Computed values

Compound & System & Functional & Remark & Result \\
\hline
surface reaction MoO$_{2}$Cl$_{2}$* → MoO$_{2}$Cl* + Cl* on silicon-terminated tetragonal MoSi$_{2}$(112) precovered with 4.0 N(CH$_{3}$)$_{2}$/nm² & cell cross-section 1.24 nm^2 & RPBE//rev-vdW-DF2 & the saddle has no imaginary mode on a rigid slab; the surface itself rearranges & energy of the transition state less that on the clean surface, both relative to the gas 1.28 eV \\
TiCpCl3 adsorbed on Al-terminated γ-TiAl(110) precovered with 3.7 CH3CH(CH2)CH3 per nm² & cell cross-section 1.37 nm^2 & optB88-vdW//rev-vdW-DF2 & the same calculation in rev-vdW-DF2 missed its lab check on clean surfaces; the surface itself rearranges; may include a further rebuilding of the surface & adsorption energy (negative if bound) -0.74 eV \\
hydroxylated α-cristobalite SiO$_{2}$(101) (single silanols, 4.9 OH/nm²) & C atom (in C5H12CuNO; bonded to 3 H and N; 2.8 Å above the adsorbate-free surface's top heavy atom) of the adsorbed product of the step O-H* + Cu(dmap)2 → O-Cu(dmap)* + Hdmap (dmap = 1-dimethylamino-2-propoxo), surface concentration Γ = 0.61 nm⁻² & PBEsol ΔSCF on r2SCAN+rVV10 geometries & not checked against measurements; the product may have lower forms & core-level C 1s binding-energy shift (relative to C bonded to 4 H in gaseous CH4) 1.41 eV \\
hydrogen-covered 4H-SiC(0001) & reaction SiH4(g) + H* → SiH3* + H2(g) (exchange with a surface group; the molecule's Si atom gives one of its own H atoms to the leaving group, and takes the surface's) at a surface Si atom, periodic surface cell, 0.98 nm² & ωB97M-V//r2SCAN+rVV10 & not checked against measurements & activation barrier (from the adsorbed state) 2.51 eV; transition-state energy (relative to the separated reactants) 2.34 eV; overall barrier (largest rise from any state to a later one, desorption included) 2.51 eV \\